- acetic acid adsorbed on amorphous Si3N4 with 4.3 NH2 and 4.3 NH per nm², associative (non-dissociative) adsorption at 0.86 nm⁻²: r2SCAN+rVV10 (remark: one small patch, and a learned potential made the glass; the surface is metastable, as it has a lower form) total Bader charge summed over the adsorbate atoms, net of nuclear charge -0.10 e, shift in the local vacuum level above the surface upon adsorption 0.38 eV
- α-cristobalite SiO₂(101) with 4.9 Q³ silanols/nm², C atom (in C4H11O3Si; bonded to 3 H and C; one of 2 alike) of the adsorbed product of the step O-Si(OEt)3* + H2O → O-Si(OH)(OEt)2* + EtOH (earlier: Si(OEt)4 binds at O-H and loses OEt as EtOH), adsorbate coverage of 0.61 per nm²: r2SCAN ΔSCF on r2SCAN+rVV10 geometries (remark: its lab check passed, but had no case like this; the product may have lower forms) C 1s XPS peak position on a binding-energy scale zeroed at the adsorbate-free surface's vacuum level and calibrated with one measured line 290.22 eV
- NF₃ on Si(100)-(2×1) bearing an OH–H pair on every dimer in the same-side (non-alternating) arrangement along the row, coverage 0.85 per nm², reacted: split into N (on Si) and 3 × F (on Si), 3 F-N bonds opened: r2SCAN+rVV10 (remark: not checked against measurements; other products may be lower) reactive adsorption energy from the gas (negative if exothermic) -10.48 eV
- the reaction CNH* → NH* + C* on Si-terminated C54-TiSi2(111): harmonic transition-state theory on rev-vdW-DF2 (remark: this method missed its lab check on barriers; the surface itself rearranges) log10 of the forward rate coefficient in s⁻¹ at 200 °C 7.3, log10 of the forward rate coefficient in s⁻¹ at 300 °C 8.3, log10 of the forward rate coefficient in s⁻¹ at 400 °C 9.1, log₁₀(k_−1/s⁻¹), reverse step, per site with θ = 1 for each reacting adsorbate, T = 300 °C -1.3